Ga vacancy (V_Ga) near the heterojunction of pseudomorphic Al0.25Ga0.75N with GaN(0001), 3.5 Å into the Al0.25Ga0.75N from interface 2, the N face, (000-1), of GaN against Al0.25Ga0.75N, at a site bonded to 4 N | HSE06 (remark: one site in one model; this method missed its lab check) | vertical charge transition level above the GaN VBM (charge -2 → -3): 2.84 eV | Franck-Condon relaxation energy in charge state -3 after the vertical transition from -2: 0.73 eV | vertical charge transition level above the GaN VBM (charge -3 → -2): 1.54 eV | Franck-Condon relaxation energy in charge state -2 after the vertical transition from -3: 0.57 eV | total mass-weighted displacement, -2/-3: 1.6 amu^½ Å
interstitial O near the interface of Al2SiO5 on GaN(0001), 5.4 Å into the GaN from interface 2, the N face, (000-1), of GaN against Al2SiO5, bonded to 4 Ga at charge +2, bonded to 3 Ga at charge -2 | HSE06 (remark: one site in one model; a metastable level; this method missed its lab check; includes rebonding) | vertical charge transition level above the GaN VBM (charge -1 → -2): 3.91 eV | Franck-Condon relaxation energy in charge state -2 after the vertical transition from -1: 1.77 eV | vertical charge transition level above the GaN VBM (charge -2 → -1): 0.99 eV | Franck-Condon relaxation energy in charge state -1 after the vertical transition from -2: 1.15 eV | total mass-weighted displacement, -1/-2: 6.2 amu^½ Å
N replacing O near the interface of SiO2 on the polar GaN surfaces, 1.2 Å into the amorphous SiO2 from interface 2, the N face, (000-1), of GaN against SiO2, at a site bonded to 2 Si | HSE06 (remark: one site in one model; one charge is only metastable; includes a wider rearrangement of the stack; not converged with the cell's size; this method missed its lab check; includes rebonding) | vertical charge transition level above the GaN VBM (charge +3 → +2): 0.79 eV | Franck-Condon relaxation energy in charge state +2 after the vertical transition from +3: 1.46 eV | total mass-weighted displacement, +3/+2: 3.2 amu^½ Å
Ga vacancy (V_Ga) near the heterojunction of pseudomorphic Al0.5Ga0.5N with GaN(0001), 4.1 Å into the Al0.5Ga0.5N from interface 1, the Ga face, (0001), of GaN against Al0.5Ga0.5N, at a site bonded to 4 N | HSE06 (remark: one site in one model; a metastable level; a broken-symmetry spin state; this method missed its lab check) | vertical charge transition level above the GaN VBM (charge +1 → 0): 1.04 eV | Franck-Condon relaxation energy in charge state 0 after the vertical transition from +1: 0.38 eV | vertical charge transition level above the GaN VBM (charge 0 → +1): 0.29 eV | Franck-Condon relaxation energy in charge state +1 after the vertical transition from 0: 0.37 eV | total mass-weighted displacement, +1/0: 1.3 amu^½ Å
near-interface N vacancy in Si3N4/GaN(1-100), 0.5 Å into the GaN from interface 2, at a site bonded to 3 Ga + 1 Si | HSE06 (remark: one site in one model; this method missed its lab check; includes rebonding) | vertical charge transition level above the GaN VBM (charge +1 → 0): 3.42 eV | Franck-Condon relaxation energy in charge state 0 after the vertical transition from +1: 1.01 eV | vertical charge transition level above the GaN VBM (charge 0 → +1): 1.48 eV | Franck-Condon relaxation energy in charge state +1 after the vertical transition from 0: 0.93 eV | total mass-weighted displacement, +1/0: 4.7 amu^½ Å